{"formula": "rhombohedral Na3Nb2O4", "sg": "R-3m", "xc": "r2SCAN", "total magnetic moment per atom [Bohr magnetons per atom]": 0.00}
{"formula": "monoclinic TlInThF6", "sg": "Pm", "xc": "HSE06", "total magnetic moment per atom [Bohr magnetons per atom]": 0.00}
{"formula": "CoAlBO4", "sg": "I-4", "xc": "r2SCAN+U", "total magnetic moment per atom [Bohr magnetons per atom]": 0.00}
{"formula": "CaFeSiB3", "sg": "I4/mmm", "xc": "r2SCAN", "total magnetic moment per atom [Bohr magnetons per atom]": 0.00}
{"formula": "BaAl2SiTe6", "sg": "P1", "xc": "HSEsol", "total magnetic moment per atom [Bohr magnetons per atom]": 0.00}
{"formula": "monoclinic potassium hexatitanate", "sg": "C2/m", "xc": "r2SCAN+rVV10", "total magnetic moment per atom [Bohr magnetons per atom]": 0.00}
{"formula": "orthorhombic Hf2SnO6", "sg": "Cmmm", "xc": "r2SCAN", "total magnetic moment per atom [Bohr magnetons per atom]": 0.00}
{"formula": "tetragonal Ba2CuTeO6", "sg": "I4/mmm", "xc": "r2SCAN+rVV10", "total magnetic moment per atom [Bohr magnetons per atom]": 0.00}
{"formula": "Ba2OTe", "sg": "P4/nmm", "xc": "r2SCAN", "total magnetic moment per atom [Bohr magnetons per atom]": 0.00}
{"formula": "rhombohedral copper chromium diselenide", "sg": "R3m", "xc": "PBE", "total magnetic moment per atom [Bohr magnetons per atom]": 0.00}
{"formula": "rhombohedral NaTmTe2", "sg": "R-3m", "xc": "r2SCAN", "remark": "4f moments left out", "total magnetic moment per atom [Bohr magnetons per atom]": 0.00}
{"formula": "hexagonal dimanganese boride", "sg": "P6222", "xc": "r2SCAN", "total magnetic moment per atom [Bohr magnetons per atom]": 0.00}
{"formula": "V2F5", "sg": "C2/c", "xc": "r2SCAN+U+rVV10", "remark": "the magnetic order is undecided", "total magnetic moment per atom [Bohr magnetons per atom]": 0.71}
{"formula": "trigonal CsAg3Se2", "sg": "P-3m1", "xc": "HSE06", "total magnetic moment per atom [Bohr magnetons per atom]": 0.00}
{"formula": "cubic LiLaMgAu", "sg": "F-43m", "xc": "r2SCAN", "total magnetic moment per atom [Bohr magnetons per atom]": 0.21}
{"formula": "hexagonal ScCuGe", "sg": "P-6m2", "xc": "r2SCAN", "total magnetic moment per atom [Bohr magnetons per atom]": 0.00}
{"formula": "orthorhombic Co2IrPd2", "sg": "Immm", "xc": "r2SCAN", "total magnetic moment per atom [Bohr magnetons per atom]": 1.12}
{"formula": "Ag3Pd3O8", "sg": "R-3m", "xc": "r2SCAN", "total magnetic moment per atom [Bohr magnetons per atom]": 0.07}
{"formula": "CsBaI3", "sg": "Pnma", "xc": "PBE", "total magnetic moment per atom [Bohr magnetons per atom]": 0.00}
{"formula": "rhombohedral CuTaO3", "sg": "R-3c", "xc": "r2SCAN+rVV10", "total magnetic moment per atom [Bohr magnetons per atom]": 0.00}
{"formula": "trigonal Zr2TiSe2S4", "sg": "P-3m1", "xc": "r2SCAN+rVV10", "total magnetic moment per atom [Bohr magnetons per atom]": 0.00}
{"formula": "monoclinic Na4Mn4P3N", "sg": "C2/m", "xc": "r2SCAN", "total magnetic moment per atom [Bohr magnetons per atom]": 0.00}
{"formula": "tetragonal BaBeH4", "sg": "P42/nmc", "xc": "r2SCAN", "total magnetic moment per atom [Bohr magnetons per atom]": 0.00}
{"formula": "triclinic Li4WO5", "sg": "P-1", "xc": "r2SCANh", "total magnetic moment per atom [Bohr magnetons per atom]": 0.00}